DFT results

rev-vdW-DF2 predicts that SeO₂Cl₂ in Fdd2, #43 (under an applied pressure of 8 GPa) has a computed band gap of 1.7 eV.

HSE06 predicts that In₆CN₂ in C2/m, #12 has a computed band gap of 0.0 eV.

revTPSS gives LiZrRhPb in F4̄3m, #216 a computed band gap of 1.2 eV.

rev-vdW-DF2 predicts that AgNiRhCl₆ in P3̄1m, #162 has a computed band gap of 0.6 eV.

HLE17 gives B₂NAs in Cm, #8 a computed band gap of 0.0 eV.

PBEsol gives InAl₃P₂SbAs in Cm, #8 (under biaxial strain of +2% in the (100) plane) a computed band gap of 0.7 eV.

DD-r²SCANH predicts that Ag₂BiSbS₂Cl₄ in Amm2, #38 has a computed band gap of 1.9 eV.

PBEsol0 predicts that CaNb₂Se₆ in C2/m, #12 has a computed band gap of 1.8 eV.